DFT results

optB88-vdW//rev-vdW-DF2 gives the reaction Al(C2H5)(hfac)* → Al(hfac)* + C2H5* on Al/Cu-terminated η2-CuAl(001) (axes b < c < a) (hfac: hexafluoroacetylacetonate) (remark: the same calculation in rev-vdW-DF2 missed its lab check) a transition-state energy relative to the adsorbed reactant of 1.61 eV.
r²SCAN+rVV10//rev-vdW-DF2 predicts that the reaction Ni(dmap)* → Ni(CH3N(CH3)CH2C(CH3)O)* + H* on Al-terminated Ni2Al3(10-11) (dmap: 1-dimethylamino-2-propoxide) (remark: the same calculation in rev-vdW-DF2 missed its lab check) has a transition-state energy relative to the adsorbed reactant of 1.49 eV.
r²SCAN+rVV10//rev-vdW-DF2 gives the reaction CH3OH* → CH3O* + H* on Ir(111) precovered with 1.9 (MeCp) per nm² (1.61 nm² cell) (remark: the same calculation in rev-vdW-DF2 missed its lab check on clean surfaces' barriers) a transition-state energy relative to the adsorbed reactant of 0.56 eV and a reverse reaction barrier with respect to separately adsorbed products of 0.66 eV.
r²SCAN+rVV10//rev-vdW-DF2 gives the reaction CH3CH2CH2* → CH3CHCH2* + H* on Al-terminated NiAl(100) (remark: the same calculation in rev-vdW-DF2 missed its lab check; the barrier may be too low, as DFT didn't follow the whole path) a transition-state energy relative to the adsorbed reactant of 0.96 eV.
RPBE//rev-vdW-DF2 gives the elementary step CH$_3$OH* → CH$_2$OH* + H* on (CH$_3$)$_3$CN-covered Mo(321) with 3.0 preadsorbed (CH$_3$)$_3$CN per nm² (surface cell area 1.67 nm²) (remark: the layer has a lower arrangement that the search missed; the layer rearranges into a higher form than its reference, and a lower one may exist; the search may have missed a lower arrangement of the layer) a transition-state energy relative to the adsorbed reactant of 1.33 eV and a reverse reaction barrier with respect to separately adsorbed products of 1.94 eV.
optB88-vdW//rev-vdW-DF2 predicts that C-O bond scission in adsorbed CO to give C* + O* on Al/Ru-terminated RuAl(110) (remark: the same calculation in rev-vdW-DF2 missed its lab check) has a transition-state energy relative to the adsorbed reactant of 1.74 eV and a transition-state energy referenced to the vapor-phase reactant of -0.46 eV.
optB88-vdW//rev-vdW-DF2 predicts that the reaction Co(iPr-dad)2* → Co(CH3CH(CH3)NCHCNCH(CH3)CH3)(iPr-dad)* + H* on Si-terminated CoSi2(111) precovered with 4.0 CH3 per nm² (1.49 nm² cell, iPr-dad: 1,4-diisopropyl-1,4-diazabutadiene) (remark: the same calculation in rev-vdW-DF2 missed its lab check on clean surfaces' barriers; the layer rearranges into a higher form than its reference, and a lower one may exist) has a transition-state energy relative to the adsorbed reactant of 0.80 eV and a transition-state destabilization relative to the clean surface, both energies referenced to the gas (positive = less stable) of 0.25 eV.
optB88-vdW//rev-vdW-DF2 predicts that the reaction SiBrI3* → SiI3* + Br* on Si-terminated Mo5Si3(110) (remark: the same calculation in rev-vdW-DF2 missed its lab check) has a transition-state energy relative to the adsorbed reactant of 0.41 eV and a transition-state energy referenced to the vapor-phase reactant of -2.15 eV.
rev-vdW-DF2 predicts that the bond-breaking step RuCl2(CO)3* → RuCl(CO)3* + chlorine adatom on ruthenium (0001) with a preadsorbed CH3 density of 3.9 nm⁻² (1.02 nm² cell) (remark: this method missed its lab check on clean surfaces' barriers; it may split as it lands) has a transition-state energy relative to the adsorbed reactant of 0.08 eV.
RPBE//rev-vdW-DF2 predicts that the reaction Si2H6* → 2 SiH3* on Si-terminated Mo3Si(110) precovered with 7.4 Br per nm² (1.35 nm² cell) (remark: the saddle has no imaginary mode on a rigid slab; the layer rearranges into a higher form than its reference, and a lower one may exist; the saddle is mainly another motion than the bond's breaking; the reactant is unbound in this method, so this means little) has a transition-state energy relative to the adsorbed reactant of 4.58 eV.
optB88-vdW//rev-vdW-DF2 predicts that the reaction Rh(cod)(Cp)* → Rh(cod)* + (Cp)* on Rh(111) precovered with 5.7 NH per nm² (1.57 nm² cell, cod: 1,5-cyclooctadiene) (remark: the same calculation in rev-vdW-DF2 missed its lab check on clean surfaces' barriers; the barrier may be too high, as the path starts above the reactants' lowest state; a lower path may have been missed) has a transition-state energy relative to the adsorbed reactant of 2.31 eV and a transition-state energy referenced to the vapor-phase reactant of 1.07 eV.
r²SCAN+rVV10//rev-vdW-DF2 predicts that CH$_3$C(CH$_2$)CH$_3$* → CH$_3$C(CH)CH$_3$* + H* over the clean Al-terminated D023-ZrAl$_3$(110) surface (remark: the same calculation in rev-vdW-DF2 missed its lab check) has a transition-state energy relative to the adsorbed reactant of 1.41 eV and a transition-state energy referenced to the vapor-phase reactant of 0.54 eV.
r²SCAN+rVV10//rev-vdW-DF2 predicts that SiH$_3$N(CH$_3$)$_2$* → SiH$_2$N(CH$_3$)$_2$* + H* on Cl-precovered, Si-terminated tetragonal WSi$_2$(112) (8.0 Cl/nm²) (surface cell area 1.24 nm²) (remark: the same calculation in rev-vdW-DF2 missed its lab check on clean surfaces' barriers; the surface itself rearranges; the layer has a lower arrangement that the search missed; may include a further rebuilding of the surface) has a transition-state energy relative to the adsorbed reactant of 1.58 eV.
RPBE//rev-vdW-DF2 gives the reaction AlH2(Cp)* → AlH(Cp)* + H* on Al/Rh-terminated RhAl(110) (remark: an adsorbate's ring lies on the surface, and has nearly left its metal) a transition-state energy relative to the adsorbed reactant of 0.06 eV.
optB88-vdW//rev-vdW-DF2 predicts that the reaction cyclo[C(CF3)CHC(CF3)OSiHO]* → cyclo[C(CF3)CHC(CF3)OSiO]* + H* on Cu(111) (remark: the same calculation in rev-vdW-DF2 missed its lab check) has a transition-state energy relative to the adsorbed reactant of 0.63 eV.
optB88-vdW//rev-vdW-DF2 predicts that the reaction Ta(NH3)(Cp)* → Ta(NH2)(Cp)* + H* on N-terminated ε-TaN(10-11) (remark: the same calculation in rev-vdW-DF2 missed its lab check; the barrier may be far too high, as the path may not begin at the reactant's lowest pose) has a transition-state energy relative to the adsorbed reactant of 0.75 eV.